DFT results

When ordered Hg0.25Zn0.75CN2 (I-42m, no. 121) is calculated with DFT (r2SCAN), the volume is 14.0 Å³/atom.